First-principles data

slab model of the orthorhombic Pca21 Hf0.5Zr0.5O2 (100) surface (free-standing, 6 cation layers), [001] polar axis, layer-by-layer Hf/Zr ordering, biaxial strain ε = +3%, adsorbate-free / one-shot HSE06 on r²SCAN+rVV10 orbitals and geometries (remark: not checked against measurements; it may have no barrier to the lower form; only metastable; the k-mesh can miss a band edge) / electron affinity (from the bulk band edge, polarization's positive face): 2.62 eV